crystal  system  theory  remark  d_min(Ta_ads-Ta_surf) [Å]  smallest bond length between Ta of the adsorbate and Si of the surface [Å]
atom of tantalum bound to the silicon-terminated (10-12) face of TaSi2 already covered with 3.9 chlorine atoms per square nanometer  1.53 nm² cell  rev-vdW-DF2  an adsorbed state may be short-lived  2.62  2.65